Calculated properties

O7 Pb2 Rb2 Ti2 (space group P-3m1, trigonal)
functional: r2SCAN
net magnetization: 0.0 μB per atom

Hf2 N23 Y19 (space group P4/mmm, tetragonal)
functional: r2SCAN
density: 6.11 g/cm³
energy above the lowest-energy combination of other phases: 43 meV/atom
atomization energy per atom: 6.42 eV per atom
density of states at the Fermi level: 0.10 per eV per atom

N5 Sc3 Ti3(103) slab (space group Pmmm, orthorhombic)
functional: r2SCAN
WF: 2.8 eV

Be1 O9 Si4 (space group C2, monoclinic)
functional: HSEsol
atomic volume: 12 Å³/atom

Ga1 Rh1 Se3 (space group R3m, rhombohedral)
functional: r2SCAN+rVV10
bulk modulus B_0: 48 GPa

Ge1 In14 Mn1 Se16 Te8 (space group Cm, monoclinic)
functional: HSE06
computed bandgap: 1.8 eV

Lu2Th(CN2)5 (space group Pmmm)
functional: r2SCAN
atomic volume: 15 Å³/atom

PtAg2F (space group R3m)
functional: r2SCAN
remark: the magnetic order is undecided
net magnetization: 0.1 μB per atom